DFT results

Task: estimate the r2SCAN result for hexagonal Ta₂CN [P6₃/mmc].
Answer: shear modulus 206 GPa and Young's modulus 514 GPa

Q: What does r2SCAN give for monoclinic AgHgZnInSeS₃ [Pc]?
A: The shear modulus is 18 GPa and the Young's modulus is 50 GPa.